[r²SCAN+rVV10] CaIrNiP₂(100) [I-4m2, tetragonal], d_slab = 5.9 Å: calculated E_gap = 0.0 eV
[HISS+SOC] La2PbI2 [P-3m1], sheet, 3 layers: calculated min. direct gap = 0.693 eV
[DFT-PBEsol] CaRhSiN [P4/nmm, tetragonal]: mean density of states in a window of roughly ±0.4 eV centred on EF = 0.187 states/eV per atom
[DFT (LDA)] RhCu₅ [R32, rhombohedral], neutral V_Cu defect (next to 9 Cu and 3 Rh), supercell size: 24 atoms: mean density of states in a window of roughly ±0.4 eV centred on EF = 0.561 states/eV per atom
[DFT (LDA)] L12 TaCo₃, Pd_Ta defect, 1 of 8 replaced (remark: doubtful: it includes the strain energy of another functional's geometry): substitution energy E_sub = 3.2 eV
[EAM (force field)] ZrTa5Mo6 [Immm]: shear modulus (VRH average) = 81.32 GPa, Young's modulus E in the Hill approximation = 216.1 GPa, Voigt-Reuss-Hill Poisson ratio ν_VRH = 0.329, aggregate compressional wave velocity VP = 4.993 km s⁻¹, vt (polycrystal) = 2.521 km s⁻¹, Debye characteristic temperature from elastic data = 327.3 K
[DFT-r2SCAN] Y₂ScCu₃(110) [P4/mmm, tetragonal], d_slab = 9.5 Å: workfunction = 3.3 eV
[r²SCAN+D3(BJ)-ATM] LaLuCu₂O₂Se₂ [P4mm, tetragonal], neutral V_La defect, vs. pure elements, 32 atoms/cell: formation energy = 9.0 eV
[DFT-PBEsol] SrS₆ [C2/c, monoclinic]: direction-averaged optical dielectric constant = 7.043, long-wavelength index of refraction (isotropic average) = 2.654
[DFT-r2SCAN] Rh₅Ge₇ [I4mm, tetragonal], neutral V_Ge defect (site 3 of 3), supercell size: 36 atoms: mean density of states in a window of roughly ±0.4 eV centred on EF = 0.413 states/eV per atom
[DFT (LDA)] Cs₂Hg₃Se₄ [C2/m, monoclinic], neutral Csᵢ defect, vs. pure elements, 36 atoms/cell (remark: doubtful: it includes the strain energy of another functional's geometry): formation energy = -0.4 eV
[PBEsol+DMFT] V₃PN(110) [Cmcm, orthorhombic], d_slab = 5.9 Å: maximum long-time d-shell magnetic moment in the paramagnetic phase = 0.528 μB, highest instantaneous on-site magnetic moment of the d electrons = 1.973 μB, quasiparticle mass enhancement = 1.407
[PBEsol+D3(BJ)] Ba₂AgZn₃Sb₄ [C222, orthorhombic], Pb_Sb defect (site 1 of 3), 1 of 12 replaced: mean density of states in a window of roughly ±0.4 eV centred on EF = 0.268 states/eV per atom
[r²SCAN+rVV10+SOC] SrCuBi [P-6m2], Sn substituting for Bi, 1 in 8 (remark: doubtful): mean density of states in a window of roughly ±0.4 eV centred on EF = 0.273 states/eV per atom
[DFT-r2SCAN] Sc2ZrIn [I4/mmm], (100) surface, 13.1 Å film: surface energy = 1.4 J/m²
[DFT-PBEsol] Tl2ZnSiTe4 [I-42m] (remark: doubtful: the gap is so narrow that the bands may be inverted): hole eff. mass (directional harmonic avg.) = 0.393 m₀